DFT results

| Compound | Theory | Remark | Stretched Ti-C bond length in the TS geometry (bond breaking) [Å] | ν‡ (magnitude of the imaginary frequency, fixed slab) [cm^-1] | net atomic Bader charges summed over the adsorbate in the transition state [e] | Zero-point energy contribution to the forward activation barrier [eV] |
|---|---|---|---|---|---|---|
| the reaction Ti(CH3)2Cp2* → Ti(CH3)Cp2* + CH3* on Si/Ti-terminated Ti5Si3(0001) | rev-vdW-DF2 | the program warned about an electronic state | 3.04 | 174 | -0.96 | -0.05 |